First-principles data

At the HSE06 on r2SCAN geometries level, a Ga atom (bonded to 4 O; 3.38 Å from the defect) at an O vacancy (charge 0; the missing O was bonded to 3 Ga; nearest metals Ga at 1.5 Å, Ga at 1.6 Å, Ga at 2.1 Å, Ga at 3.2 Å and Ga at 3.4 Å) in Ga2O3 in the amorphous state (remark: such values missed their lab check; a learned potential made the glass) shows a quadrupole coupling C_Q of ⁷¹Ga of 20.4 MHz.
According to r²SCAN, a Ga atom (neighbours O at 1.84, 1.85, 1.87 and 1.89 Å; nearest metal Ga at 3.17 Å; 3.3 Å from the defect) at interstitial H (charge +1; as a hydroxyl; nearest metals Ga at 2.4 Å, Ga at 2.5 Å, Ga at 2.6 Å, Ga at 2.8 Å and Ga at 3.1 Å) in amorphous In-Ga-O with In:Ga = 1:5 (remark: such values missed their lab check; a learned potential made the glass; includes a lasting rearrangement of the glass) has a quadrupole coupling C_Q of ⁷¹Ga of 3.4 MHz and a field-gradient asymmetry η of 0.78.
According to HSE06 on r2SCAN geometries, a Ga atom (bonded to 4 O; 3.70 Å from the defect) at an O vacancy (charge 0; the missing O was bonded to 1 In and 3 Ga; nearest metals Ga at 1.4 Å, In at 2.0 Å, Ga at 2.3 Å, Ga at 2.6 Å and Ga at 3.5 Å) in amorphous In-Ga-Zn oxide (In:Ga:Zn = 1:2:1) (remark: such values missed their lab check; a learned potential made the glass) has a quadrupole coupling C_Q of ⁷¹Ga of 9.9 MHz.
According to r²SCAN, a Ga atom (bonded to 4 O; 2.84 Å from the defect) at interstitial H (charge -1; as H on metal; nearest metals Ga at 1.6 Å, Zn at 1.8 Å, Ga at 2.8 Å, Ga at 2.9 Å and Ga at 3.0 Å) in amorphous In-Ga-Zn-O (In:Ga:Zn = 1:4:1) (remark: such values missed their lab check; a learned potential made the glass; usually not the lowest form at this charge) has a quadrupole coupling C_Q of ⁷¹Ga of -22.7 MHz and a field-gradient asymmetry η of 0.87.
According to r²SCAN, a Ga atom (bonded to 4 O; 3.85 Å from the defect) at an O vacancy holding one H (charge +1; as H on metal; the missing O was bonded to 3 In and 1 Ga; nearest metals Ga at 1.9 Å, In at 2.3 Å, In at 2.6 Å, In at 2.7 Å and Ga at 3.6 Å) in amorphous In-Ga oxide (In:Ga = 1:1) (remark: such values missed their lab check; a learned potential made the glass) has a quadrupole coupling C_Q of ⁷¹Ga of 11.6 MHz and a field-gradient asymmetry η of 0.12.
According to r2SCAN with semicore states, a Ga atom (bonded to 4 O at 1.81 to 1.91 Å) in amorphous In-Ga-Zn-O (In:Ga:Zn = 3:2:1) (pristine structure from quench run 8) (remark: such values missed their lab check; a learned potential made the glass) has a quadrupole coupling C_Q of ⁷¹Ga of 23.5 MHz.
According to HSE06 on r2SCAN geometries, a Ga atom (bonded to 4 O; 3.33 Å from the defect) at interstitial H (charge -1; as a hydroxyl; nearest metals Ga at 2.4 Å, Zn at 2.6 Å, In at 2.8 Å, Ga at 3.0 Å and Ga at 3.1 Å) in amorphous In-Ga-Zn-O (In:Ga:Zn = 2:3:1) (remark: such values missed their lab check; a learned potential made the glass; metals trap two of the electrons, and in HSE06 such forms are almost never as stable as charge +1; includes a lasting rearrangement of the glass) has a quadrupole coupling C_Q of ⁷¹Ga of 23.4 MHz.
According to r²SCAN, a Ga atom (bonded to 4 O; 3.66 Å from the defect) at an O vacancy holding two H (charge +2; as one H on metal and a hydroxyl; the missing O was bonded to 2 Ga and 1 Zn; nearest metals Ga at 1.7 Å, Ga at 1.9 Å, Zn at 2.3 Å, Zn at 2.7 Å and Ga at 3.4 Å) in amorphous Ga-Zn-O with Ga:Zn = 1:1 (remark: such values missed their lab check; a learned potential made the glass) has a quadrupole coupling C_Q of ⁷¹Ga of 4.9 MHz and a field-gradient asymmetry η of 0.26.
According to LAK on r2SCAN geometries, a Ga atom (bonded to 4 O; 3.51 Å from the defect) at an O vacancy with one H 3.4 Å away (charge +1; as H on metal; the missing O was bonded to 1 In and 3 Ga; the metals nearest to the vacant site are Ga at 1.8 Å, Ga at 2.0 Å, Ga at 2.2 Å, In at 2.7 Å and Ga at 3.3 Å) in amorphous In-Ga-O with In:Ga = 1:2 (remark: such values missed their lab check; a learned potential made the glass; the sign means little, as η is near 1) has a quadrupole coupling C_Q of ⁷¹Ga of -9.7 MHz.